At the RPBE on r²SCAN geometries level, vacancy-mediated migration of Na in ruthenium monosilicide (Pm-3m) (replacing silicon, with a silicon-site vacancy as its partner) (remark: not checked against measurements; activation energies built on it missed their lab check) shows an Em (3D) of 2.07 eV and a peak energy of the highest impurity–vacancy exchange step, measured from the most strongly bound impurity–vacancy pair of 2.07 eV.
According to r2SCAN, vacancy-mediated migration of La in tungsten carbide (P-6m2) (replacing tungsten, with a tungsten-site vacancy as its partner) (remark: not checked against measurements; activation energies built on it missed their lab check) has an Em in the (001) plane of 5.21 eV, an upper bound on the migration barrier for three-dimensional diffusion of 5.24 eV and a peak energy of the highest impurity–vacancy exchange step, measured from the most strongly bound impurity–vacancy pair of 1.28 eV.
At the RPBE on r²SCAN geometries level, vacancy-mediated migration of Ca in iridium oxide (P42/mnm) (replacing iridium, with an iridium-site vacancy as its partner) (remark: not checked against measurements; a structure wasn't relaxed in its final electronic state; activation energies built on it missed their lab check) shows an Em (3D) of 4.20 eV and a peak energy of the highest impurity–vacancy exchange step, measured from the most strongly bound impurity–vacancy pair of 1.96 eV.
At the optB86b-vdW on r²SCAN geometries level, vacancy-mediated migration of Li in niobium diboride (P6/mmm) (replacing niobium, with a niobium-site vacancy as its partner) (remark: not checked against measurements; activation energies built on it missed their lab check) shows an Em in the (001) plane of 5.83 eV, an upper bound on the migration barrier for three-dimensional diffusion of 8.54 eV and a peak energy of the highest impurity–vacancy exchange step, measured from the most strongly bound impurity–vacancy pair of 1.95 eV.
At the HSE06 level, diffusion of the pair of substitutional As and a vacancy on Si sites along the Σ9 (221)[1-10] symmetric tilt grain boundary in diamond-cubic Si (q = 0 e) (remark: not checked against measurements) shows an activation energy for migration along [11-4] of 1.57 eV.
At the optB86b-vdW on r²SCAN geometries level, Fe interstitial migration in titanium disilicide (Cmcm) (cell edges ordered a < c < b) (remark: not checked against measurements; a structure wasn't relaxed in its final electronic state) shows an Em along [100] of 3.64 eV, an upper-bound migration barrier for diffusion in the (010) plane of 3.94 eV, an upper bound on the migration barrier for three-dimensional diffusion of 3.94 eV and a dissolution energy of Fe at the rate-limiting saddle point (reference: bulk iron) of 3.61 eV.
According to PBEsol on r²SCAN geometries, vacancy-mediated migration of Cu in rhodium aluminide (Pm-3m) (replacing rhodium, with a rhodium-site vacancy as its partner) (remark: not checked against measurements; an upper bound; activation energies built on it missed their lab check) has an Em (3D) of 3.46 eV and a peak energy of the highest impurity–vacancy exchange step, measured from the most strongly bound impurity–vacancy pair of 2.37 eV.
At the r2SCAN level, vacancy-mediated migration of La in pentatitanium trisilicide (P63/mcm) (replacing titanium, with a titanium-site vacancy as its partner) (remark: not checked against measurements; an upper bound; activation energies built on it missed their lab check) shows an Em along [001] of 3.14 eV, an upper bound on the migration barrier for three-dimensional diffusion of 4.74 eV and a peak energy of the highest impurity–vacancy exchange step, measured from the most strongly bound impurity–vacancy pair of 0.77 eV.
According to r2SCAN, vacancy-mediated migration of La in molybdenum phosphide (P-6m2) (replacing molybdenum, with a molybdenum-site vacancy as its partner) (remark: not checked against measurements; a structure wasn't relaxed in its final electronic state; a saddle isn't fully relaxed; an upper bound; activation energies built on it missed their lab check) has an Em in the (001) plane of 4.04 eV, an upper bound on the migration barrier for three-dimensional diffusion of 5.49 eV and a peak energy of the highest impurity–vacancy exchange step, measured from the most strongly bound impurity–vacancy pair of 1.16 eV.
According to PBEsol on r²SCAN geometries, Re migration by the vacancy mechanism in OsAl (Pm-3m) (on Al's site, paired with a vacancy of Al) (remark: not checked against measurements; activation energies built on it missed their lab check) has an Em (3D) of 5.40 eV and a peak energy of the highest impurity–vacancy exchange step, measured from the most strongly bound impurity–vacancy pair of 5.40 eV.
At the RPBE on r²SCAN geometries level, Be migration by the vacancy mechanism in Ru2Al3 (I4/mmm) (on Ru's site, paired with a vacancy of Ru) (remark: not checked against measurements; activation energies built on it missed their lab check) shows an Em in the (001) plane of 2.89 eV, an upper bound on the migration barrier for three-dimensional diffusion of 5.06 eV and a peak energy of the highest impurity–vacancy exchange step, measured from the most strongly bound impurity–vacancy pair of 2.89 eV.
At the r2SCAN level, In interstitial migration in tantalum hemicarbide (P-3m1) (remark: not checked against measurements) shows an Em in the (001) plane of 3.28 eV, an upper bound on the migration barrier for three-dimensional diffusion of 3.93 eV, a dissolution energy of In at the rate-limiting saddle point (reference: bulk indium) of 12.35 eV, an energy of the true interstitial relative to the lowest-energy configuration, in which it occupies a host site of 0.66 eV and an interstitial migration energy Em along a path that never takes a substitutional site of 2.91 eV.
According to r2SCAN, Au interstitial migration in diniobium nitride (P-31m) (remark: not checked against measurements; a lower, disordered structure isn't counted) has an Em in the (001) plane of 1.19 eV, an upper bound on the migration barrier for three-dimensional diffusion of 2.35 eV and a dissolution energy of Au at the rate-limiting saddle point (reference: bulk gold) of 7.69 eV.
According to PBEsol, diffusion of the pair of substitutional C and a vacancy on Si sites in bulk tetragonal WSi2 (remark: the same calculation in r2SCAN missed its lab check) has an energy barrier for migration of 1.92 eV.
At the r2SCAN level, diffusion of the pair of substitutional P and a vacancy on Si sites along the Σ11 (113)[1-10] symmetric tilt grain boundary in fluorite NiSi2 (remark: not checked against measurements) shows an activation energy for migration along [1-10] of 1.56 eV, an activation energy for migration along [33-2] of 2.38 eV, an excess migration barrier over bulk for the easiest direction of 0.09 eV and a migration barrier in the easiest direction minus the bulk's, plus the segregation energy of -0.77 eV.
According to RPBE, diffusion of the pair of substitutional Ni and a vacancy on Al sites along the (112)[1-10] symmetric tilt grain boundary in θ-CuAl2 (remark: not checked against measurements; the defect's lowest form includes an antisite, and might come apart; a path might leave an antisite behind; a lower path may exist) has an activation energy for migration along [1-10] of 1.42 eV, an activation energy for migration along [11-1] of 1.42 eV, an excess migration barrier over bulk for the easiest direction of 0.63 eV and a migration barrier in the easiest direction minus the bulk's, plus the segregation energy of -1.37 eV.